Computed values

crystal, case, method, remark, harmonic wavenumber [cm-1]
amorphous SiO2 with a surface OH density of 4.1 nm⁻², "band of the Si-O stretch of OH bonded to Hf and Si (one mode per cell) at the reacting site after the step O-H* + O-Hf(OMe)3* → (O)2Hf(OMe)2* + MeOH (earlier: Hf(OMe)4 monomer binds at O-H and loses OMe as MeOH), computational cell 1.5 nm² in area", rev-vdW-DF2, "such values missed their lab check in r2SCAN+rVV10; one small patch, and a learned potential made the glass; the product may have lower forms", 796